Computed values

Calculations on the (11-1) surface of Pd2PbBi in Cm with r²SCAN yield a surface energy of 0.7 J m⁻².
With r²SCAN, we obtain for the Mg (0001) surface in P63/mmc a surface energy of 0.6 J m⁻².
Calculations on the Nd6Ge3S14 (10-11) surface in P3 with r2SCAN+rVV10 (remark: may be polar) yield a surface energy of 0.9 J m⁻².
Calculations on the (122) surface of CdGaSbS in Pmn21 with r2SCAN+rVV10 yield a surface energy of 0.6 J m⁻².
With r²SCAN, we obtain for the (001) surface of CuInSnS4 in P4122 a surface energy of 0.4 J m⁻².
Calculations on the (131) surface of Zr2TaC2 in C2/c with r²SCAN yield a surface energy of 2.0 J m⁻².
Calculations on the (001) surface of Cu3Ag in P4/nmm with r²SCAN yield a surface energy of 1.0 J m⁻².
Calculations on the (010) surface of NbMoB in Cmcm with PBEsol yield a surface energy of 3.5 J m⁻².
Calculations on the Na2NiVF7 (001) surface in Imma with r²SCAN yield a surface energy of 0.7 J m⁻².
With r²SCAN, we obtain for the pyrite-type RuTe2 (201) surface a surface energy of 1.2 J m⁻².
Calculations on the V6Si5 (031) surface in Ibam with PBEsol yield a surface energy of 2.5 J m⁻².
Calculations on the Ba2MgAl7 (011) surface in C222 with r2SCAN+rVV10 yield a surface energy of 1.0 J m⁻².